DFT results

1. an isolated pair of neutral Si and Cd atoms, lowest electronic state found, relative to the separate atoms: scalar-relativistic LDA (remark: not checked against measurements) interaction energy at a separation of 1.1 Å 66.07 eV, interaction energy at a separation of 1.2 Å 42.47 eV, interaction energy at a separation of 1.3 Å 27.68 eV, interaction energy at a separation of 1.4 Å 18.09 eV, interaction energy at a separation of 1.5 Å 11.69 eV, interaction energy at a separation of 1.6 Å 7.333 eV
2. amorphous ternary oxide containing indium and gallium in a mole ratio of 1 to 1, In atom (neighbours O at 2.04, 2.07 and 2.20 Å; nearest metal Ga at 3.03 Å; 1.58 Å from the defect) with the most spin in its sphere at an O vacancy holding one H (charge 0; as H on metal; the missing O was bonded to 1 In and 2 Ga; nearest metals In at 1.6 Å, Ga at 2.0 Å, Ga at 2.7 Å, Ga at 3.5 Å and In at 3.7 Å): HSE06 on r²SCAN geometries (remark: a learned potential made the glass; this form is never the stable one in HSE06) s contribution to the local spin moment in the PAW sphere 0.179 electrons, n$_p$↑ − n$_p$↓ within the atomic PAW sphere 0.113 electrons, d spin density integrated over the atom's PAW sphere -0.001 electrons
3. Ca + Ga system (two neutral atoms in free space), lowest electronic state identified: scalar-relativistic r²SCAN HOMO energy at 1.8 Å -3.39 eV, HOMO energy at 2 Å -3.53 eV, HOMO energy at 2.2 Å -3.72 eV, HOMO energy at 2.4 Å -3.56 eV, HOMO energy at 2.6 Å -3.35 eV
4. amorphous ternary oxide containing indium and zinc in a mole ratio of 1 to 5, Zn atom (bonded to 4 O; 3.08 Å from the defect) at an O vacancy holding two H (charge 0; as two H on metals; the missing O was bonded to 3 In; nearest metals In at 2.0 Å, In at 2.3 Å, In at 2.8 Å, Zn at 3.5 Å and Zn at 3.6 Å): HSE06 on r²SCAN geometries (remark: such values missed their lab check; a learned potential made the glass) electric quadrupole interaction constant C_Q(⁶⁷Zn) 28.3 MHz
5. the reaction acac* → CH3C(CH)O* + CH3CO* on Al-terminated RuAl(100), acac: acetylacetonate: RPBE//rev-vdW-DF2 (remark: not checked against measurements) Δ$_r$E for separately adsorbed species 0.00 eV
6. Al single atom + V_Te(top) in free-standing 1H-MoTe$_2$ monolayer, adsorption minimum, atom coming from beneath the sheet: r²SCAN+rVV10 net Bader charge of Al 0.75 e, m$_{Hirshfeld}$(Al) 0.00 Bohr magnetons, net magnetic moment (spin) 1 Bohr magnetons, shortest Al–Te distance d$_{min}$ 2.86 Å
7. V_Ga + H near the interface of an amorphous SiO$_2$ film on amorphous InGaZnO$_4$, a-InGaZnO$_4$ side of interface 1, d = 2.6 Å: hybrid DFT (HSE06) (remark: one site in one model; includes a wider rearrangement of the stack; this method missed its lab check) +2/+1 trap level above the valence band edge of amorphous InGaZnO$_4$ 1.17 eV, 0/-2 trap level above the valence band edge of amorphous InGaZnO$_4$ 1.54 eV
8. bare TiN(100), reaction [C2H6N]* + Ru(chd)(CO)3 → [C2H6N]Ru(chd)(CO)2* + CO (Ru(chd)(CO)3 = tricarbonyl(1,3-cyclohexadiene)ruthenium) at a full inhibitor layer of bis(dimethylamino)dimethylsilane (bound by SiMe2(NMe2)2 → SiC4H12N* + C2H6N*; 1.1 per nm²), 1.78 nm² cell, gas at 10 Pa: transition-state theory on rev-vdW-DF2//r²SCAN+rVV10 (remark: not checked against measurements; a spectator ligand has slipped on or left its metal; from a constrained structure, not a true saddle; its electronic state is in doubt; the true top may be higher; with estimated vibrations) Arrhenius activation energy of the surface reaction starting from the adsorbed state at 250 °C 2.13 eV, lg(k/s⁻¹) for the reaction starting from the adsorbed state, 250 °C -7.5, lg(k$_{rev}$/s⁻¹), T = 250 °C 3.3, log10 of the reactive sticking probability at 250 °C -23.0
9. quartz (SiO$_2$) (P3$_2$21), F-C pair (FO–CSi), charge -1, atom: F with 1 Si at 1.66 Å, part of the defect: HSE06 ΔSCF on r²SCAN geometries (remark: such values missed their lab check, which had only other elements) F 1s BE shift referenced to the fluorine-on-oxygen defect with charge +1 -6.44 eV
10. monoclinic HfO$_2$, Mo interstitial ($\mathrm{Mo_{i}}$), total magnetization (μB): 2 for q = +4, 1 for q = +3: DFT (r2SCAN) (remark: the spin is unsure; an unsure charge correction; such barriers missed their lab check, and real ones can be far lower) classical electron-capture energy barrier from the crossing of the configuration-coordinate curves, initial charge +4 2.15 eV, activation barrier for capture of an electron at charge +4, Marcus model 2.02 eV
11. amorphous ternary oxide containing indium and gallium in a mole ratio of 3 to 1, O atom (bonded to 3 In and 1 Ga; 3.46 Å from the defect) at interstitial H (charge +1; as a hydroxyl; nearest metals In at 2.6 Å, In at 2.7 Å, In at 2.8 Å, In at 2.9 Å and In at 3.0 Å): LAK on r²SCAN geometries (remark: such values missed their lab check; a learned potential made the glass; includes a lasting rearrangement of the glass) ¹⁷O C_Q 1.66 MHz
12. the gas-phase dissociative electron attachment e⁻ + CH3CO → CMe + O⁻, parent molecule: acetyl radical: ωB97M-V//ωB97X-D3(BJ) (remark: not checked against measurements) thermochemical onset at 0 K 6.32 eV
13. Ti(OiPr)4 adsorbed on Si0.5Ge0.5(100)-(2×1), with one H on each dimer atom, coverage 0.41 per nm², intact: rev-vdW-DF2//r²SCAN+rVV10 (remark: not checked against measurements; one random arrangement of the alloy) binding energy to the surface (negative if bound) -0.72 eV
14. o-HfO$_2$ (Pca2₁, polar) with 1.56% of O sites vacant and uncompensated, (001) film at -2% biaxial strain, Hf32O63 cell, lowest unconstrained path found for polarization reversal in 32 formula units: HSE06 on r²SCAN+rVV10 geometries (remark: not checked against measurements; a path that begins at a vacancy wasn't tried) ferroelectric switching barrier 36.2 meV per formula unit
15. amorphous ternary oxide containing gallium and zinc in a mole ratio of 1 to 2, Zn atom (bonded to 4 O; 3.94 Å from the defect) at interstitial H (charge -1; as a hydroxyl; nearest metals Zn at 2.3 Å, Zn at 2.4 Å, Ga at 2.6 Å, Ga at 2.6 Å and Ga at 2.9 Å): DFT (r2SCAN) (remark: not checked against measurements; a learned potential made the glass; metals trap two of the electrons, and in HSE06 such forms are almost never as stable as charge +1; without the cell's charged background, about 0.2 eV higher per unit of positive charge; with the core hole its sign may differ) ΔE$_B$(Zn 1s, initial state) with respect to the pristine-film Zn average 0.14 eV, initial-state chemical shift of the Zn 1s XPS binding energy from the same atom's defect-free value 0.08 eV
16. GaP (P6$_3$mc), growth-type intrinsic stacking fault (I1) on (0001): DFT (r2SCAN) normal displacement across the fault (positive for expansion) -0.017 Å, change in electron potential energy across the fault in the direction of the cation face 0.003 eV
17. amorphous 2:3:1 indium-gallium-zinc oxide, O atom (bonded to 3 Ga; 3.66 Å from the defect) at interstitial H (charge -1; as H on metal; nearest metals In at 1.8 Å, Ga at 1.8 Å, Zn at 2.8 Å, Ga at 3.0 Å and In at 3.1 Å): DFT (r2SCAN) (remark: not checked against measurements; a learned potential made the glass; usually not the lowest form at this charge; without the cell's charged background, about 0.2 eV higher per unit of positive charge; with the core hole its sign may differ) ΔE$_B$(O 1s, initial state) with respect to the pristine-film O average 0.85 eV, initial-state chemical shift of the O 1s XPS binding energy from the same atom's defect-free value -0.01 eV
18. gaseous InClBr, name: bromochloroindium: PBE0-D3(BJ)//ωB97X-D3(BJ) (remark: not checked against measurements) vertical ionisation energy (VIE) 8.91 eV, adiabatic ionization energy (AIE) 7.98 eV, electron affinity (vertical) 2.62 eV, EA_ad 3.21 eV, VDE (anion) 3.57 eV
19. polar orthorhombic (Pca21) ZrO2 with Ca on 6.25% of the cation sites and compensating vacancies on 3.12% of the O sites, stress-free, one quasi-random Zr30Ca2O62 cell, uniform polarization reversal with oxygen crossing the cation planes, through Pbcm: r²SCAN+rVV10 (remark: this method missed its lab check; the polar phase is strongly distorted; real films switch at far lower fields) homogeneous-switching coercive field from the path's steepest slope, forward 14.3 MV/cm, E$_c$,int from the path's maximum slope, backward direction 19.2 MV/cm
20. the reaction CHC* → C2* + H* on Si-terminated HfSi(210) (axes b < c < a): r²SCAN+rVV10//rev-vdW-DF2 (remark: not checked against measurements) Δ$_r$E for separately adsorbed species 0.22 eV
21. α-Al2O3 (R-3c), Sn on Al's site, charge +1, no free-carrier scattering, 1e20 defects/cm³, 300 K, relaxation-time approximation: PBEsol (partly with r²SCAN force constants) + T-matrix and Boltzmann transport (remark: the same calculation in r2SCAN missed its lab check on dopants that give free carriers; the defect's scattering is probably a little low) cut-off frequency below which phonon modes account for 50% of the lattice heat conduction 4.3 THz, phonon mean free path at 50% cumulative thermal conductivity 37 nm
22. β-Si$_3$N$_4$, Ta interstitial ($\mathrm{Ta_{i}}$), lowest-energy structure taken separately for each charge: DFT (r2SCAN) (remark: the supercell may bias an open shell's anisotropy; not checked against measurements) dE_f/dε_∥ ((001) biaxial strain, tension positive, charge state +1, E$_F$ = E$_{VBM}$) -40 meV/%, minimum ∂E$_{form}$/∂ε over orientations, uniaxial tension along [100] with lateral relaxation, charge state +1, Fermi level at E$_v$ -64 meV/%, maximum strain derivative of the defect formation energy over orientations, uniaxial tension along [100], charge state +1, Fermi level at the VBM 19 meV/%
23. initially clean Cu(100) after adsorption of 3.9 O atoms per nm², reaction 1/2 O2(g) → O(surface), in-plane supercell area: 1.01 nm2: rev-vdW-DF2//r²SCAN+rVV10 (remark: r2SCAN+rVV10 missed its lab check) avg. reaction energy, zero to current coverage -2.05 eV, interval-averaged reaction energy (coverage from 1.0/nm² to the current coverage) -2.07 eV
24. gaseous AlCl(OiPr), name: chloro(isopropoxo)aluminium: binary-encounter-Bethe (BEB) theory on Hartree-Fock orbitals with an ωB97M-V threshold (remark: not checked against measurements) total electron ionization cross section at 70 eV 15.0 Å², total electron ionization cross section at 100 eV 14.6 Å², total electron ionization cross section at 200 eV 11.5 Å², total electron ionization cross section at 500 eV 6.74 Å², total electron ionization cross section at 1000 eV 4.08 Å²